Computed values

Compound & Symmetry & Case & Theory & Ionisation energy [eV] & lab value \\
\hline
Ga$_{2}$AlLi$_{3}$O$_{6}$ & Cm, no. 8 & (010) facet, 13.8 Å thick film & HSE12 & 7.26 & - \\
corundum-type In$_{2}$O$_{3}$ & R-3c, no. 167 & (0001) facet, 7.3 Å thick film & WC & 7.24 & In2O3 (Ia-3): ionisation energy = 8.15 eV \\